Calculations on C4H16In2N2Sb2Se7 (C2/c) with r2SCAN+rVV10 yield an average Bader volume per N atom of 10.4 Å^3, an average Bader volume per H atom of 5.6 Å^3, an average Bader volume per In atom of 20.6 Å^3, an average Bader volume per Sb atom of 27.5 Å^3, an average Bader volume per C atom of 9.8 Å^3 and an average Bader volume per Se atom of 37.6 Å^3. Calculations on monoclinic Ag₂F₃ (C2/c) with r2SCAN yield an average Bader volume per Ag atom of 17.2 Å^3 and an average Bader volume per F atom of 12.9 Å^3. Calculations on monoclinic Na₂SrP₂S₆·8H₂O (C2/c) with r2SCAN+rVV10 yield an average Bader volume per Na atom of 9.2 Å^3, an average Bader volume per Sr atom of 16.6 Å^3, an average Bader volume per H atom of 2.2 Å^3, an average Bader volume per P atom of 11.1 Å^3, an average Bader volume per O atom of 18.5 Å^3 and an average Bader volume per S atom of 31.8 Å^3. Calculations on Pd8AuTe2 (C2/m) with r2SCAN yield an average Bader volume per Pd atom of 16.0 Å^3, an average Bader volume per Au atom of 18.1 Å^3 and an average Bader volume per Te atom of 19.7 Å^3. Calculations on tetragonal Li₂AcInS₄ (I-42m) with r2SCAN yield an average Bader volume per Li atom of 3.9 Å^3, an average Bader volume per In atom of 16.8 Å^3, an average Bader volume per Ac atom of 24.9 Å^3 and an average Bader volume per S atom of 32.2 Å^3. Calculations on orthorhombic Nb₁₄S₅ (Pnma) with r2SCAN yield an average Bader volume per Nb atom of 16.3 Å^3 and an average Bader volume per S atom of 16.8 Å^3. Calculations on monoclinic Cm₂AuP₂O (C2/m) with r2SCAN yield a mean Bader volume per curium atom of 18.7 Å^3, an average Bader volume per Au atom of 23.2 Å^3, an average Bader volume per P atom of 22.1 Å^3 and an average Bader volume per O atom of 12.6 Å^3. Calculations on pyrochlore Sc₂Si₂O₇ with r2SCAN yield an average Bader volume per Sc atom of 8.2 Å^3, an average Bader volume per Si atom of 2.5 Å^3 and an average Bader volume per O atom of 11.2 Å^3. Calculations on rhombohedral BiZnF₆ (R-3) with r2SCAN yield an average Bader volume per Bi atom of 15.0 Å^3, an average Bader volume per Zn atom of 8.2 Å^3 and an average Bader volume per F atom of 16.1 Å^3. Calculations on tetragonal V₃P₂ (P4/m) with r2SCAN yield an average Bader volume per V atom of 10.0 Å^3 and an average Bader volume per P atom of 17.8 Å^3. With r2SCAN, we obtain for hexagonal MgZr₄C₂Bi (P-6m2) an average Bader volume per Mg atom of 15.4 Å^3, an average Bader volume per Zr atom of 17.0 Å^3, an average Bader volume per C atom of 15.3 Å^3 and an average Bader volume per Bi atom of 30.0 Å^3. Calculations on orthorhombic BaBi₂Nb₂O₉ (Cmc2₁) with r2SCAN yield an average Bader volume per Ba atom of 20.3 Å^3, an average Bader volume per Bi atom of 20.2 Å^3, an average Bader volume per Nb atom of 9.1 Å^3 and an average Bader volume per O atom of 13.6 Å^3. Calculations on tetragonal Y₂IrGa (P4/mmm) with r2SCAN yield an average Bader volume per Y atom of 15.1 Å^3, an average Bader volume per Ir atom of 30.1 Å^3 and an average Bader volume per Ga atom of 24.4 Å^3. Calculations on Ti4InAlN2 (P-6m2) with r2SCAN yield an average Bader volume per Ti atom of 10.3 Å^3, an average Bader volume per In atom of 24.0 Å^3, an average Bader volume per Al atom of 21.4 Å^3 and an average Bader volume per N atom of 11.5 Å^3. With r2SCAN, we obtain for tetragonal La₂CoAgN (P4/mmm) an average Bader volume per La atom of 22.4 Å^3, an average Bader volume per Co atom of 17.6 Å^3, an average Bader volume per Ag atom of 28.4 Å^3 and an average Bader volume per N atom of 12.7 Å^3. With r2SCAN, we obtain for trigonal K₃CaMg₂F₉ (P-3m1) an average Bader volume per K atom of 18.4 Å^3, an average Bader volume per Ca atom of 10.9 Å^3, an average Bader volume per Mg atom of 4.4 Å^3 and an average Bader volume per F atom of 14.9 Å^3. With r2SCAN, we obtain for tetragonal CaNi₄Ga₈ (I4/mmm) an average Bader volume per Ca atom of 12.5 Å^3, an average Bader volume per Ni atom of 13.3 Å^3 and an average Bader volume per Ga atom of 14.9 Å^3. Calculations on orthorhombic RbV₂SbO₈ (Pnma) with r2SCAN yield an average Bader volume per Rb atom of 25.4 Å^3, an average Bader volume per V atom of 7.6 Å^3, an average Bader volume per Sb atom of 8.8 Å^3 and an average Bader volume per O atom of 16.2 Å^3. With r2SCAN+U+rVV10, we obtain for triclinic KCr₂F₁₂ (P-1) an average Bader volume per K atom of 18.0 Å^3, an average Bader volume per Cr atom of 5.5 Å^3 and an average Bader volume per F atom of 13.4 Å^3. With r2SCAN, we obtain for monoclinic K₂Zn₃SnP₄ (Cm) an average Bader volume per K atom of 21.3 Å^3, an average Bader volume per Zn atom of 15.4 Å^3, an average Bader volume per Sn atom of 21.7 Å^3 and an average Bader volume per P atom of 29.8 Å^3. With r2SCAN+rVV10, we obtain for monoclinic FrNbCl₆ (C2/c) an average Bader volume per Fr atom of 39.5 Å^3, an average Bader volume per Nb atom of 10.7 Å^3 and an average Bader volume per Cl atom of 30.1 Å^3. With r2SCAN+U, we obtain for Fr2TlCrF6 (Fm-3m) an average Bader volume per Fr atom of 37.5 Å^3, an average Bader volume per Tl atom of 26.6 Å^3, an average Bader volume per Cr atom of 7.5 Å^3 and an average Bader volume per F atom of 14.8 Å^3. With r2SCAN, we obtain for rhombohedral Sc₂GaN (R-3m) an average Bader volume per Sc atom of 10.5 Å^3, an average Bader volume per Ga atom of 26.9 Å^3 and an average Bader volume per N atom of 14.6 Å^3. With r2SCAN, we obtain for orthorhombic KBaHg₄ (Imm2) an average Bader volume per K atom of 21.6 Å^3, an average Bader volume per Ba atom of 29.8 Å^3 and an average Bader volume per Hg atom of 33.9 Å^3.